Within r²SCAN+D3(BJ)-ATM, a (101) slab of tetragonal ZrOS (thickness t = 9.3 Å) is found to have an ionization energy of 5.57 eV.
Within r²SCAN+rVV10, a two-dimensional (2D) nanosheet of HfPtS4 (space group P2/m) (1-layer-thick film) (remark: doubtful: the cell's symmetry or starting geometry may have kept it from a lower structure) is found to have a mean electron effective mass of 0.37 m_e.
Within r²SCAN+D3(BJ), a Hf-on-Ta substitution in Al2TaNbO8 (space group Pnc2) (1 out of 4) (remark: doubtful) is found to have a net spin moment of the cell of 0.333 μB and a largest spin moment on one atom of 0.071 μB.
A neutral In-on-P antisite (site 2 of 4) in In3P2As (space group P3m1) (36-atom cell, from the pure elements) was studied in PET-OMAD-S (machine-learned potential), where its formation energy equals 2.30 eV.
Within mBJ, a Bi-on-Ge substitution in β-Ge3N4 (space group P63/m) (1 out of 12) is found to have a largest spin moment on one atom of 0.223 μB.
Within PBEsol, Cd4Zn2Te3S3 (space group C2) is found to have a hole mass (harmonic mean over directions) of 0.185 m_e, a shear modulus (Hill average) of 18.35 GPa, a Young's modulus (Hill average) of 49.35 GPa, a highest zone-centre vibration of the computed cell of 277.4 cm⁻¹, an energy of mixing from Cd2ZnTe3 and Cd2ZnS3 in the C2 structure of 44.25 meV/atom and a Poisson's ratio (Hill average) of 0.344.
Within PBE, the (11-20) surface of LuAlO3 (space group R3c) (5.2 Å film) is found to have an electron affinity of 2.70 eV.
Within PBE, a (100) slab of ordered Si1.5Ge0.5C (space group I-4m2) (thickness t = 4.9 Å) is found to have a work function of 5.03 eV.
Within PBE, the (11-20) surface of Na2PdC2 (space group P-3m1) (6.7 Å film) (remark: doubtful: it includes the strain energy of another functional's geometry) is found to have a surface energy of 0.44 J/m2.
VNbO4 (space group Imm2) was studied in PBE, where its volume equals 18.1 Å³/atom.
Within HSE06@PBE, the (11-20) surface of wurtzite SiGe (space group P63mc) (3.9 Å film, hydrogen-capped) is found to have a computed smallest direct gap of 4.025 eV.
Within PET-MAD-S 1.6 (machine-learned potential), Ca3Ag3As2P (space group P-6) is found to have a formation energy of -0.89 eV/atom.
Within PBE+D4, a (11-20) slab of BAlAsBi (space group R3m) (thickness t = 5.9 Å) is found to have an electron affinity of 4.30 eV.
The (11-20) surface of NaSnP (space group P63mc) (7.9 Å film) was studied in r²SCAN, where its ionization energy equals 3.81 eV.
Within PBEsol, a Zn-on-Al substitution in InAlPSb (space group Pmm2) (1 out of 8) is found to have a lattice constant a of 4.127 Å, a lattice constant b of 4.266 Å, a lattice constant c of 6.100 Å, a mean distance from the doped site to its 4 nearest neighbours of 2.496 Å and a change in volume per atom of -0.475 %.
Within LAK, ScInN2 (space group P4/mmm) (remark: doubtful: it includes the strain energy of another functional's geometry) is found to have a formation energy of -0.96 eV/atom.
Within LDA, Ti2Co3GeSi3 (space group Amm2) (remark: doubtful: it includes the strain energy of another functional's geometry) is found to have a formation energy of -0.51 eV/atom.
Within PBE, a (11-20) slab of hcp Rh (thickness t = 5.5 Å) is found to have a density of states within about 0.2 eV of the Fermi level of 2.094 states/eV per atom.
Within r²SCAN, a (110) slab of TiRuTe (space group F-43m) (thickness t = 6.4 Å) is found to have an electron affinity of 3.80 eV.
Within AM05, a Hf-on-Sb substitution (site 1 of 2) in GeBi2Sb2Te7 (space group P3m1) (1 out of 6) (remark: doubtful) is found to have a net spin moment of the cell of 0.324 μB and a largest spin moment on one atom of 0.061 μB.
Within PET-OMat-S (machine-learned potential), 1T-TiSe2 (remark: doubtful: it includes the strain energy of another functional's geometry) is found to have a formation energy of -1.10 eV/atom.
Within PBE, Ti2CoNiSi2 (space group Pmn21) is found to have a lattice constant a of 3.670 Å, a lattice constant b of 6.151 Å and a lattice constant c of 6.973 Å.
A neutral Si monovacancy (4-fold site) in Ge2SiN4 (space group R3m) (cell size N_atoms = 28) was studied in LAK, where its net spin moment of the cell equals 4 μB and its largest spin moment on one atom equals 0.727 μB.
Within PBEsol, a neutral F interstitial in trigonal Te (cell size N_atoms = 27) is found to have a largest shift of a host atom of 0.154 Å.
A two-dimensional (2D) nanosheet of 3R-InSe (1-layer-thick film) was studied in PBE+D3(BJ), where its mean distance to the nearest neighbour equals 2.663 Å, its height between the outermost atoms equals 5.390 Å and its lattice constant a equals 4.027 Å.
A (0001) slab of Mn3Ir (space group P63/mmc) (thickness t = 8.1 Å) was studied in PBE+rVV10L (remark: doubtful: it includes the strain energy of another functional's geometry), where its surface energy equals 3.06 J/m2.
Within PBEsol, a (110) slab of ScTaGa2As2 (space group F222) (thickness t = 8.8 Å) is found to have a mean distance to the nearest neighbour of 2.583 Å, a distance between the film's outermost nuclei of 9.792 Å and a shortest distance between two atoms of 2.442 Å.
Within r²SCAN, the (010) surface of PdNiSi2 (space group Pmn21) (16.1 Å film) is found to have a mean distance to the nearest neighbour of 2.336 Å, a distance between the film's outermost nuclei of 15.03 Å and a shortest distance between two atoms of 2.260 Å.
The neutral Pa self-interstitial in Na3PaF8 (space group I4/mmm) (24-atom cell, chemical potentials of the pure elements) was studied in SevenNet-l3i5 (machine-learned potential), where its formation energy equals 1.09 eV.
The (110) surface of TiWRu2 (space group P4/mmm) (12.5 Å film) was studied in LDA, where its work function equals 4.83 eV.
Within PBEsol, ordered ZnSe0.25Te0.75 (space group P-4m2) is found to have a lattice constant a of 4.226 Å and a lattice constant c of 11.87 Å.
Within PBE, a (001) slab of clinopyroxene MgGeO3 (space group C2/c) (thickness t = 5.1 Å) is found to have an electron affinity of 3.64 eV.